Calculated properties

Crystal; Symmetry; System; Functional; Result
CuAl2; I4/mcm; randomly placed Mg atoms on Al sites, 2.9 per 100 lattice sites, or 4% of the Al sites; GGA-PBEsol; "typical distance from Mg to the nearest Mg 4.91 Å; typical distance from Mg to the nearest Cu 2.62 Å; typical distance from Mg to the nearest Al 2.85 Å; typical distance from Cu to the nearest Cu 2.40 Å; typical distance from Cu to the nearest Al 2.54 Å; typical distance from Al to the nearest Al 2.71 Å"
Ru; P63/mmc; randomly placed Mg atoms on Ru sites, 3.1 per 100 lattice sites; GGA-PBEsol; "typical distance from Mg to the nearest Mg 3.70 Å; typical distance from Mg to the nearest Ru 2.67 Å; typical distance from Ru to the nearest Ru 2.60 Å"